Computed values

Compound  Symmetry  Case  Functional  Result
RbMg(CO$_{3}$)F  P-62m  -  r²SCAN  refractive index for light polarized perpendicular to the c axis 1.567; n (E ∥ c) 1.447
KNdS2  R-3m  at 300 K  r²SCAN+rVV10  lattice thermal conductivity along the a axis 5.4 W/(m·K); b-axis lattice thermal conductivity 5.4 W/(m·K); lattice thermal conductivity κ$_{l}$ in the c direction 2.6 W/(m·K)